| formula | space group | case | method | ΔH_f [eV atom⁻¹] |
|---|---|---|---|---|
| CdGeN2 | I-42d | - | r²SCAN+rVV10 | -0.2 |
| BOsTa | Pnma, no. 62 | - | PBE | -0.4 |
| BaCr2Te4 | P21/m, no. 11 | - | r²SCAN | -0.9 |
| BrCd4CsS4 | P3m1, no. 156 | - | r²SCAN | -1.0 |
| B3H13Mg2 | Cc, no. 9 | - | r²SCAN | -0.2 |
| Li3NNi | Pm-3m, no. 221 | - | PBEsol | 0.2 |
| Al5Sc2Zr13 | I4/mmm, no. 139 | - | r²SCAN | -0.3 |
| Al2MnZr | P4/mmm, no. 123 | NM calculation | r²SCAN | -0.1 |